DFT results

Calculations on tetragonal HfCrNbN3 (I4mm) with PBE (remark: doubtful) yield a Drude plasma frequency for light polarized along c of 2.148 eV and a c-axis resistivity scaling figure of merit (ρ0λ) of 48.62 10⁻¹⁶ Ω m².
Calculations on rhombohedral FePtNi2 (R-3m) with PBE yield a Drude plasma frequency for light polarized along c of 4.853 eV, a directionally averaged resistivity–mean free path product of 6.459 10⁻¹⁶ Ω m², a basal-plane ρλ of 5.438 10⁻¹⁶ Ω m² and a c-axis resistivity scaling figure of merit (ρ0λ) of 10.35 10⁻¹⁶ Ω m².
Calculations on RuIrCo2 (P4/mmm) with PBEsol yield a Drude plasma frequency for light polarized along c of 7.506 eV, a directionally averaged resistivity–mean free path product of 4.428 10⁻¹⁶ Ω m², a basal-plane ρλ of 4.520 10⁻¹⁶ Ω m² and a c-axis resistivity scaling figure of merit (ρ0λ) of 4.253 10⁻¹⁶ Ω m².
Calculations on TiAl3-type VPd3 (on the lattice of TaPd3) with PBEsol yield a Drude plasma frequency for light polarized along c of 3.396 eV, a directionally averaged resistivity–mean free path product of 10.98 10⁻¹⁶ Ω m², a basal-plane ρλ of 9.248 10⁻¹⁶ Ω m² and a c-axis resistivity scaling figure of merit (ρ0λ) of 17.59 10⁻¹⁶ Ω m².
With PBE, we obtain for HfNb2CN2 (I4mm) (remark: doubtful) a Drude plasma frequency for light polarized along c of 1.786 eV and a c-axis resistivity scaling figure of merit (ρ0λ) of 106.5 10⁻¹⁶ Ω m².
Calculations on tetragonal Co2NiCu (I4/mmm) with PBEsol yield a Drude plasma frequency for light polarized along c of 6.103 eV, a directionally averaged resistivity–mean free path product of 6.423 10⁻¹⁶ Ω m², a basal-plane ρλ of 6.173 10⁻¹⁶ Ω m² and a c-axis resistivity scaling figure of merit (ρ0λ) of 6.988 10⁻¹⁶ Ω m².
With PBE, we obtain for AlB2-type chromium diboride a Drude plasma frequency for light polarized along c of 6.320 eV, a directionally averaged resistivity–mean free path product of 6.160 10⁻¹⁶ Ω m², a basal-plane ρλ of 6.778 10⁻¹⁶ Ω m² and a c-axis resistivity scaling figure of merit (ρ0λ) of 5.210 10⁻¹⁶ Ω m².
With PBE, we obtain for fct iron platinum a Drude plasma frequency for light polarized along c of 5.993 eV, a directionally averaged resistivity–mean free path product of 7.773 10⁻¹⁶ Ω m², a basal-plane ρλ of 6.885 10⁻¹⁶ Ω m² and a c-axis resistivity scaling figure of merit (ρ0λ) of 10.47 10⁻¹⁶ Ω m².
Calculations on tetragonal CoNiCu (I4mm) with PBE yield a Drude plasma frequency for light polarized along c of 5.763 eV, a directionally averaged resistivity–mean free path product of 6.989 10⁻¹⁶ Ω m², a basal-plane ρλ of 6.484 10⁻¹⁶ Ω m² and a c-axis resistivity scaling figure of merit (ρ0λ) of 8.279 10⁻¹⁶ Ω m².
Calculations on hexagonal RhCo3 (P-6m2) with PBE yield a Drude plasma frequency for light polarized along c of 5.317 eV, a directionally averaged resistivity–mean free path product of 6.701 10⁻¹⁶ Ω m², a basal-plane ρλ of 6.618 10⁻¹⁶ Ω m² and a c-axis resistivity scaling figure of merit (ρ0λ) of 6.874 10⁻¹⁶ Ω m².
Calculations on FePtCo (P3m1) with PBE yield a Drude plasma frequency for light polarized along c of 5.039 eV, a directionally averaged resistivity–mean free path product of 7.317 10⁻¹⁶ Ω m², a basal-plane ρλ of 6.114 10⁻¹⁶ Ω m² and a c-axis resistivity scaling figure of merit (ρ0λ) of 12.07 10⁻¹⁶ Ω m².
Calculations on tetragonal FeNi2 (I4/mmm) with PBEsol yield a Drude plasma frequency for light polarized along c of 5.375 eV, a directionally averaged resistivity–mean free path product of 6.765 10⁻¹⁶ Ω m², a basal-plane ρλ of 5.680 10⁻¹⁶ Ω m² and a c-axis resistivity scaling figure of merit (ρ0λ) of 10.95 10⁻¹⁶ Ω m².
Calculations on tetragonal IrCo2Ag (P4/mmm) (on the lattice of TaCo2Ag) with PBE yield a Drude plasma frequency for light polarized along c of 6.271 eV, a directionally averaged resistivity–mean free path product of 6.862 10⁻¹⁶ Ω m², a basal-plane ρλ of 7.148 10⁻¹⁶ Ω m² and a c-axis resistivity scaling figure of merit (ρ0λ) of 6.354 10⁻¹⁶ Ω m².
Calculations on hexagonal Co2RuNi (P-6m2) with PBE (remark: not the ground state) yield a Drude plasma frequency for light polarized along c of 4.441 eV, a directionally averaged resistivity–mean free path product of 5.862 10⁻¹⁶ Ω m², a basal-plane ρλ of 5.080 10⁻¹⁶ Ω m² and a c-axis resistivity scaling figure of merit (ρ0λ) of 8.476 10⁻¹⁶ Ω m².
With PBE, we obtain for CoPd (P-6m2) a Drude plasma frequency for light polarized along c of 5.962 eV, a directionally averaged resistivity–mean free path product of 7.153 10⁻¹⁶ Ω m², a basal-plane ρλ of 6.797 10⁻¹⁶ Ω m² and a c-axis resistivity scaling figure of merit (ρ0λ) of 7.989 10⁻¹⁶ Ω m².
Calculations on NiAs-type chromium antimonide (P6_3/mmc) (spins ferromagnetic) with PBEsol yield a Drude plasma frequency for light polarized along c of 4.305 eV, a directionally averaged resistivity–mean free path product of 13.17 10⁻¹⁶ Ω m², a basal-plane ρλ of 13.42 10⁻¹⁶ Ω m² and a c-axis resistivity scaling figure of merit (ρ0λ) of 12.70 10⁻¹⁶ Ω m².
Calculations on hexagonal Ni3Pd (P-6m2) with PBE yield a Drude plasma frequency for light polarized along c of 5.641 eV, a directionally averaged resistivity–mean free path product of 5.263 10⁻¹⁶ Ω m², a basal-plane ρλ of 5.167 10⁻¹⁶ Ω m² and a c-axis resistivity scaling figure of merit (ρ0λ) of 5.466 10⁻¹⁶ Ω m².
With PBEsol, we obtain for L10 CoPt (P4/mmm) (at 3 GPa) a Drude plasma frequency for light polarized along c of 6.677 eV, a directionally averaged resistivity–mean free path product of 5.689 10⁻¹⁶ Ω m², a basal-plane ρλ of 5.318 10⁻¹⁶ Ω m² and a c-axis resistivity scaling figure of merit (ρ0λ) of 6.614 10⁻¹⁶ Ω m².
With LDA, we obtain for 1T-titanium ditelluride (P-3m1) (remark: doubtful) a Drude plasma frequency for light polarized along c of 2.431 eV.
With PBEsol, we obtain for RuCo2 (P-3m1) (remark: not the ground state) a Drude plasma frequency for light polarized along c of 6.618 eV, a directionally averaged resistivity–mean free path product of 4.277 10⁻¹⁶ Ω m², a basal-plane ρλ of 3.966 10⁻¹⁶ Ω m² and a c-axis resistivity scaling figure of merit (ρ0λ) of 5.074 10⁻¹⁶ Ω m².
Calculations on CoPtNi (I4mm) with PBE yield a Drude plasma frequency for light polarized along c of 5.241 eV, a directionally averaged resistivity–mean free path product of 6.280 10⁻¹⁶ Ω m², a basal-plane ρλ of 5.196 10⁻¹⁶ Ω m² and a c-axis resistivity scaling figure of merit (ρ0λ) of 10.78 10⁻¹⁶ Ω m².
Calculations on rhombohedral NiFe (R-3m) with PBEsol yield a Drude plasma frequency for light polarized along c of 5.491 eV, a directionally averaged resistivity–mean free path product of 6.578 10⁻¹⁶ Ω m², a basal-plane ρλ of 5.745 10⁻¹⁶ Ω m² and a c-axis resistivity scaling figure of merit (ρ0λ) of 9.267 10⁻¹⁶ Ω m².
Calculations on trigonal CaAl2Pb2 (P-3m1) with PBEsol (remark: doubtful) yield a Drude plasma frequency for light polarized along c of 2.035 eV.
Calculations on trigonal CoNi2Cu (P3m1) with PBEsol yield a Drude plasma frequency for light polarized along c of 5.164 eV, a directionally averaged resistivity–mean free path product of 6.491 10⁻¹⁶ Ω m², a basal-plane ρλ of 5.649 10⁻¹⁶ Ω m² and a c-axis resistivity scaling figure of merit (ρ0λ) of 9.243 10⁻¹⁶ Ω m².
With PBEsol, we obtain for CoPtCu2 (P4mm) a Drude plasma frequency for light polarized along c of 5.232 eV, a directionally averaged resistivity–mean free path product of 9.857 10⁻¹⁶ Ω m², a basal-plane ρλ of 8.847 10⁻¹⁶ Ω m² and a c-axis resistivity scaling figure of merit (ρ0λ) of 12.77 10⁻¹⁶ Ω m².
Calculations on tetragonal iron(II) telluride (P4/nmm) (on the lattice of FeSe) with rev-vdW-DF2 yield a Drude plasma frequency for light polarized along c of 4.362 eV, a directionally averaged resistivity–mean free path product of 15.15 10⁻¹⁶ Ω m², a basal-plane ρλ of 14.86 10⁻¹⁶ Ω m² and a c-axis resistivity scaling figure of merit (ρ0λ) of 15.76 10⁻¹⁶ Ω m².
With PBEsol, we obtain for tetragonal Co2NiIn (I4/mmm) a Drude plasma frequency for light polarized along c of 5.775 eV, a directionally averaged resistivity–mean free path product of 7.632 10⁻¹⁶ Ω m², a basal-plane ρλ of 7.167 10⁻¹⁶ Ω m² and a c-axis resistivity scaling figure of merit (ρ0λ) of 8.770 10⁻¹⁶ Ω m².
With PBE, we obtain for tetragonal FePt2Ni (P4/mmm) (at 4.5 GPa) a Drude plasma frequency for light polarized along c of 5.716 eV, a directionally averaged resistivity–mean free path product of 8.193 10⁻¹⁶ Ω m², a basal-plane ρλ of 7.899 10⁻¹⁶ Ω m² and a c-axis resistivity scaling figure of merit (ρ0λ) of 8.853 10⁻¹⁶ Ω m².
With PBE, we obtain for tetragonal FeRh2Pd (P4mm) (on the lattice of FeCo2Pd) a Drude plasma frequency for light polarized along c of 4.939 eV, a directionally averaged resistivity–mean free path product of 5.609 10⁻¹⁶ Ω m², a basal-plane ρλ of 4.777 10⁻¹⁶ Ω m² and a c-axis resistivity scaling figure of merit (ρ0λ) of 8.601 10⁻¹⁶ Ω m².
Calculations on tetragonal HfFeCoNi (P4mm) with PBEsol yield a Drude plasma frequency for light polarized along c of 3.713 eV, a directionally averaged resistivity–mean free path product of 10.09 10⁻¹⁶ Ω m², a basal-plane ρλ of 10.09 10⁻¹⁶ Ω m² and a c-axis resistivity scaling figure of merit (ρ0λ) of 10.09 10⁻¹⁶ Ω m².
With PBE, we obtain for rhombohedral PtCu2Co2 (R3m) (remark: doubtful) a Drude plasma frequency for light polarized along c of 5.308 eV.
With PBE, we obtain for rhombohedral HfCrC2 (R-3m) a Drude plasma frequency for light polarized along c of 4.651 eV, a directionally averaged resistivity–mean free path product of 10.17 10⁻¹⁶ Ω m², a basal-plane ρλ of 10.08 10⁻¹⁶ Ω m² and a c-axis resistivity scaling figure of merit (ρ0λ) of 10.35 10⁻¹⁶ Ω m².